First-principles data

compound  space group  system  functional  remark  conduction-band effective mass [m_0]
Rb2PdH6  Fm-3m  +1% biaxial strain in the (001) plane  r²SCAN  doubtful  0.70
cubic pyrochlore Ca2Ta2O7  -  under uniaxial strain of -1% in the [110] direction  PBEsol  -  0.68
ScTaO4  P1  -  r²SCAN  -  2.01
Pb2ScBiO6  Fm-3m  -  r²SCAN  -  0.44